DFT results

| compound | system | theory | remark | (+2/0) charge transition level above the VBM of 4H-SiC [eV] | E$_{CBM}$ − ε(+2/0) in 4H-SiC [eV] | (+2/0) charge transition level above the a-SiO$_{2}$ VBM [eV] | conduction band minimum of amorphous SiO$_{2}$ minus the (+2/0) charge transition level [eV] |
|---|---|---|---|---|---|---|---|
| O vacancy near the nitrided SiO$_{2}$/4H-SiC interface (polar faces) | in a-SiO$_{2}$ at a distance of 1.5 Å from interface 2, where the 4H-SiC (000$\bar{1}$) C face meets nitrided SiO$_{2}$, at a position bonded to 2 Si | HSE06 | one site in one model; this method missed its lab check | 0.62 | 2.51 | 2.90 | 4.57 |